First-principles data

crystal, case, theory, remark, Br 3d5/2 core-level binding energy relative to EF (calibrated against one experimental peak) [eV]
pristine NiAl (110) facet, "Br atom (bonded to Al and 2 Ni of the surface; one of 2 alike) of reacted Br2 (split into 2 × Br (on Al and Ni)), areal coverage of 1.08 per square nanometer", r2SCAN ΔSCF on r2SCAN+rVV10 geometries, "its lab check passed, but had no case like this; other products may be lower", 69.27